First-principles data

## bare Mo(110), surface Mo atom (bonded to 10 Mo, and to C of the adsorbate; level with the adsorbate-free surface's top heavy atom; one of 3 alike) beside the adsorbed product of the step NMe2* → NMe* + CH3* (earlier: NMe2 is adsorbed alone), coverage 0.89 per nm²
r2SCAN on r2SCAN+rVV10 geometries results
remark: the product may have lower forms
Q_Bader of Mo (ground state): 0.13 e
Bader charge on core-ionised Mo, counting the hole's positive charge: -0.30 e
highest minus lowest initial-state Mo 3d5/2 core-level shift (CLS) among like atoms: 0.09 eV